* ordered In2Se0.5S0.5 in C2/m, #12: MS-B86bl density of states within about 0.4 eV of the Fermi level 0.264 states/eV per atom
* Pt2IrZr in P4/mmm, #123, substitutional Na on the Zr site (Na_Zr), 1 in 8: r2SCAN density of states within about 0.4 eV of the Fermi level 0.574 states/eV per atom
* CuSbAs2 in I-42d, #122, substitutional Bi on the Sb site (Bi_Sb), 1 in 8: optPBE-vdW density of states within about 0.4 eV of the Fermi level 0.257 states/eV per atom
* beta1-AlCu3 in Fm-3m, #225: AM05 density of states within about 0.4 eV of the Fermi level 0.269 states/eV per atom
* Ni3Cu3Al2 in R3m: MS-PBEl density of states within about 0.4 eV of the Fermi level 0.530 states/eV per atom
* RhEuSi3 in I4mm, #107, neutral Si vacancy (V_Si) (4-fold site), 25-atom cell: PBEsol density of states within about 0.4 eV of the Fermi level 1.474 states/eV per atom, spin polarisation near the Fermi level 74.73 %, net spin moment of the cell 33.51 μB, largest spin moment on one atom 6.626 μB
* Cu3SbSe4 in P-43m, #215, neutral Sb vacancy (V_Sb), 32-atom cell: LDA density of states within about 0.4 eV of the Fermi level 0.604 states/eV per atom
* Ni6PtGe in P-6m2, #187, neutral Pt-on-Ni antisite defect (Pt_Ni) (site 2 of 2), 24-atom cell: PBEsol density of states within about 0.4 eV of the Fermi level 1.403 states/eV per atom, spin polarisation near the Fermi level -19.87 %, largest spin moment on one atom 0.302 μB
* PtCoSe4, substitutional Al on the Co site (Al_Co) in a sheet, 1 in 6: r2SCAN density of states within about 0.4 eV of the Fermi level 0.713 states/eV per atom
* SnLa6O12 in R-3, #148, neutral O vacancy (V_O) (next to 1 Sn), 38-atom cell: N12 density of states within about 0.4 eV of the Fermi level 0.925 states/eV per atom
* SnGe11 in C222, #21, neutral Ge vacancy (V_Ge) (site 5 of 5), 24-atom cell: r2SCAN density of states within about 0.4 eV of the Fermi level 0.203 states/eV per atom
* Ag4Ba in Fmmm, #69: r2SCAN density of states within about 0.4 eV of the Fermi level 0.305 states/eV per atom
* Ir4ScLa2Sb3 in C222, #21, substitutional Cu on the Ir site (Cu_Ir) (site 1 of 3), 1 in 12: optB88-vdW density of states within about 0.4 eV of the Fermi level 0.611 states/eV per atom
* Al3PtCa2 in P63/mmc, #194, neutral Al-on-Pt antisite defect (Al_Pt), 36-atom cell: r2SCAN+SOC density of states within about 0.4 eV of the Fermi level 0.322 states/eV per atom
* La2Au4Al3Si in P-4m2, neutral Au vacancy (site 1 of 3), 30-atom cell: PBEsol density of states within about 0.4 eV of the Fermi level 0.526 states/eV per atom
* InAg2AuCa4 in R-3m, #166, substitutional Cd on the Au site (Cd_Au), 1 in 4: r2SCAN+SOC density of states within about 0.4 eV of the Fermi level 0.551 states/eV per atom
* TiPdTe4 in P-3m1, Co substituting for Pd, 1 in 4: r2SCAN+rVV10 density of states within about 0.4 eV of the Fermi level 0.474 states/eV per atom
* Al3Cu2NiScY2 in Amm2, #38, neutral Cu vacancy (V_Cu), 36-atom cell: r2SCAN density of states within about 0.4 eV of the Fermi level 0.677 states/eV per atom
* Sc5S7 in C2/m, #12: PBEsol density of states within about 0.4 eV of the Fermi level 0.243 states/eV per atom
* SnIr in P-3m1, #164, substitutional Y on the Ir site (Y_Ir), 1 in 18: BEEF-vdW density of states within about 0.4 eV of the Fermi level 0.440 states/eV per atom
* Al2Ga2N3As in Cm, #8, neutral As-on-Ga antisite defect (As_Ga) (site 3 of 4), 32-atom cell: r2SCAN+SOC density of states within about 0.4 eV of the Fermi level 0.052 states/eV per atom
* Ta2W2SSe7 in Pm, In substituting for W (next to 2 S and 4 Se), 1 in 8: r2SCAN density of states within about 0.4 eV of the Fermi level 0.366 states/eV per atom
* B8 aluminum phosphide, neutral H in an interstitial position (H_i), 48-atom cell: r2SCAN density of states within about 0.4 eV of the Fermi level 0.086 states/eV per atom
* Pd6CuIn in P4/mmm, Ag substituting for Pd (next to 2 Cu, 2 In and 8 Pd), 1 in 24: PBEsol density of states within about 0.4 eV of the Fermi level 0.843 states/eV per atom
* NiRuGe4 in Fmmm, #69, neutral Ru vacancy (V_Ru), 24-atom cell: r2SCAN density of states within about 0.4 eV of the Fermi level 0.393 states/eV per atom
* ReW3Se7Te in Pm, #6, substitutional P on the Se site (P_Se) (site 1 of 7), 7.14% P: r2SCAN+D3(BJ) density of states within about 0.4 eV of the Fermi level 0.185 states/eV per atom
* V2CaB6 in Immm, #71: OFR2 density of states within about 0.4 eV of the Fermi level 0.303 states/eV per atom
* Zr5Ge2Sb in Fmmm, #69, neutral Zr self-interstitial (Zr_i), 32-atom cell: HSE06 density of states within about 0.4 eV of the Fermi level 0.563 states/eV per atom
* VHf6As2 in P31m, #157, substitutional Nb on the Hf site (Nb_Hf) (12-fold site), 1 in 18: HSE06 density of states within about 0.4 eV of the Fermi level 0.513 states/eV per atom
* Ga4Co3Fe in P4/mmm, #123, substitutional Al on the Ga site (Al_Ga) (next to 4 Co and 4 Fe), 25% Al: r2SCAN+rVV10 (remark: doubtful: it relaxed to a cell whose proportions differ from the given one's by over 8%) density of states within about 0.4 eV of the Fermi level 0.464 states/eV per atom, spin polarisation near the Fermi level -11.81 %, net spin moment of the cell 2.842 μB, largest spin moment on one atom 2.550 μB
* Pd7MgTe2 in I4/mmm, #139, neutral Pd self-interstitial (Pd_i), 30-atom cell: TM density of states within about 0.4 eV of the Fermi level 0.479 states/eV per atom
* Zn7Pd in Fm-3m, #225, neutral Zn vacancy (V_Zn) (next to 2 Pd and 10 Zn), 32-atom cell: HSEsol density of states within about 0.4 eV of the Fermi level 0.204 states/eV per atom